Calculated properties

formula  symmetry  system  theory  calculated smallest direct gap [eV]
K2Ag2GeS4  Fddd  (001) surface, 20.7 Å film  HSE12s  3.103